DFT results

1. monoclinic Au5 Ta1 (C2/m): PBEsol density of states within about 0.2 eV of the Fermi energy 0.463 states/eV per atom, shear modulus (VRH average) 37.80 GPa, Hill-averaged Young's modulus 105.9 GPa, νH 0.401, longitudinal sound velocity vl (polycrystalline) 3.479 km/s, polycrystalline transverse sound velocity 1.416 km/s
2. TaPt2S2Se4 (Cm), sheet, 1 layer: v2-sregTM (remark: doubtful: the k-mesh, or the interpolation on it, may be too coarse) density of states within about 0.2 eV of the Fermi energy 0.495 states/eV per atom
3. tetragonal Mg1 Pt2 Ti2 (P4/mbm), (101) surface, 9.6 Å film: HSE12s (remark: doubtful: the cells may differ in a second way, such as a distortion that only some of them made, so their differences needn't come from the stated change) density of states within about 0.2 eV of the Fermi energy 0.663 states/eV per atom
4. rhombohedral Ni2 Pd2 Zn3 (R-3m), (10-11) surface, 3.5 Å film: r2SCAN+rVV10 density of states within about 0.2 eV of the Fermi energy 0.492 states/eV per atom
5. orthorhombic chrome carbide (Cmcm): TM density of states within about 0.2 eV of the Fermi energy 0.724 states/eV per atom
6. Sc4BBrCl4 (C2/m), (010) surface, 7.1 Å film: r2SCAN+SOC density of states within about 0.2 eV of the Fermi energy 0.565 states/eV per atom
7. hexagonal Mg1 Ni3 (P6_3/mmc): r2SCAN density of states within about 0.2 eV of the Fermi energy 0.685 states/eV per atom, spin polarisation of the electronic states near the Fermi level -61.02 %, maximum atom-resolved spin moment 0.550 μB
8. tetragonal Co8 Si1 (I4/mmm), (110) surface, 20.8 Å film: optPBE-vdW density of states within about 0.2 eV of the Fermi energy 1.200 states/eV per atom, spin polarisation of the electronic states near the Fermi level -63.18 %, maximum atom-resolved spin moment 1.637 μB
9. tetragonal Sn2 Ta1 (I4/mcm), (101) surface, 10.8 Å film: r2SCAN+SOC density of states within about 0.2 eV of the Fermi energy 0.507 states/eV per atom
10. orthorhombic B2 Ti1 W1 (Pmc2_1), (010) surface, 4.5 Å film: PBEsol density of states within about 0.2 eV of the Fermi energy 0.550 states/eV per atom
11. trigonal Ca1 Te3 Y2 (P-3m1), (11-20) surface, 4.4 Å film: vdW-DF2 density of states within about 0.2 eV of the Fermi energy 0.769 states/eV per atom
12. orthorhombic C1 Ge1 Si2 (Fmm2): BEEF-vdW density of states within about 0.2 eV of the Fermi energy 0.039 states/eV per atom
13. orthorhombic Ag1 Cu1 La2 (Pmn2_1), (100) surface, 9.4 Å film: r2SCAN+SOC density of states within about 0.2 eV of the Fermi energy 1.019 states/eV per atom
14. Mg2ScPd2 (P-3m1), (11-20) surface, 9.0 Å film: HISS density of states within about 0.2 eV of the Fermi energy 0.434 states/eV per atom
15. Al1 Ga1 Sc1, thin (001)-oriented layer, about 8 Å thick (on the ordered crystal's own axes), with Cd for the outermost Ga: HSE06 density of states within about 0.2 eV of the Fermi energy 0.600 states/eV per atom
16. SrPdP (P63/mmc): r2SCAN density of states within about 0.2 eV of the Fermi energy 0.535 states/eV per atom